ZnAgRhH₆ (space group F4̄3m, No. 216) by DFT (PBEsol) -> mean electron effective mass 0.55 m_e
Be2CdSe3 (space group Cc) by rSCAN -> mean electron effective mass 0.22 m_e
Ca₂BeSbBi (space group Cmc2₁, No. 36) by DFT (r2SCAN) -> mean electron effective mass 0.38 m_e
BaCaO₂ (space group P6₃/mmc, No. 194) by r²SCAN+D3(BJ)-ATM -> mean electron effective mass 0.71 m_e
BaWS₄ (space group I4₁/a, No. 88) by DFT (r2SCAN) -> mean electron effective mass 1.07 m_e
AlIn₃S₈ (space group Cm, No. 8) by r²SCAN+D3(BJ) -> mean electron effective mass 0.27 m_e
RbCdInBr₆ (space group P312, No. 149) by DFT (PBEsol) -> mean electron effective mass 0.49 m_e
Mg₃Zn₂Se₂Te₃ (space group R3m, No. 160) by TM -> mean electron effective mass 0.19 m_e
Cd₂HgSSe₂ (space group Cmc2₁, No. 36) by r²SCAN+D3(BJ) -> mean electron effective mass 0.07 m_e
AuCdI₃ (space group C2/m, No. 12) by r²SCAN+D3(BJ) -> mean electron effective mass 0.21 m_e
NaAgGa₂Te₄ (space group I4̄, No. 82) by SCAN -> mean electron effective mass 0.11 m_e
kesterite Li₂CuPS₄ by DFT (r2SCAN) -> mean electron effective mass 1.26 m_e
CsBiS₂ (space group R3m, No. 160) by DFT (LDA) -> mean electron effective mass 0.21 m_e
Cs₂HgSe (space group Fm3̄m, No. 225) by DFT (PBEsol) -> mean electron effective mass 0.28 m_e
GaSiIO₆ (space group P312, No. 149) by DFT (PBEsol) -> mean electron effective mass 0.50 m_e
PbHgSeTe (space group Cm, No. 8) by hybrid DFT (HSE06) -> mean electron effective mass 0.14 m_e
In₄AlP₄As (space group Imm2, No. 44) by r²SCAN+D3(BJ) -> mean electron effective mass 0.10 m_e
AgAl₃Bi₂Te₂ (space group P4̄m2, No. 115) by MGGAC -> mean electron effective mass 0.13 m_e
Hf₂N₂Se (space group Immm, No. 71) by TASK (remark: doubtful) -> mean electron effective mass 0.46 m_e
SrCaO₄ (space group C2, No. 5) by r²SCAN-L -> mean electron effective mass 1.32 m_e
LiSeAsS (space group Pm, No. 6) by DFT (PBEsol) -> mean electron effective mass 0.09 m_e
K₂MgBrClI₂ (space group Immm, No. 71) by DFT (r2SCAN) -> mean electron effective mass 0.43 m_e
P₂Se (space group P2₁/m, No. 11) by mBEEF -> mean electron effective mass 0.25 m_e
Cs₂SrMgBr₆ (space group Fm3̄m, No. 225) by MS0 -> mean electron effective mass 0.33 m_e